Calculated properties

Compound & Symmetry & System & Method & Transverse speed of sound in a polycrystal [km/s] & Elastic Debye temperature [K] \\
\hline
AlMo$_{2}$Co$_{3}$ & P4/mmm, No. 123 & using the Ti$_{3}$Mo$_{2}$Al cell parameters & r²SCAN & 2.710 & 352.2 \\
Ga$_{2}$SbP & Pmc2$_{1}$, No. 26 & - & HSE & 2.952 & 336.1 \\
ZnCu$_{2}$Ni$_{2}$ & R$\bar{3}$m, No. 166 & - & GGA-PBEsol & 2.662 & 396.6 \\
Ta4OsFe3 & P4/mmm & - & GGA-PBEsol & 2.312 & 317.7 \\